DFT results

yttrium scandium indium nitride YSc3In2N6 [Amm2, orthorhombic], neutral N vacancy defect (next to 1 In and 5 Sc), 24 atoms/cell / r²SCAN0 (remark: doubtful) / net spin moment of the cell 0.498 μB / largest spin moment on one atom 0.058 μB
intermetallic RhCo3Pt (11-20) surface [R3m, rhombohedral], 3.9 Å thick / DFT (PBEsol) / density of states within about 0.2 eV of the Fermi level 1.563 states/eV per atom / spin polarisation near the Fermi level -36.25 % / largest spin moment on one atom 2.006 μB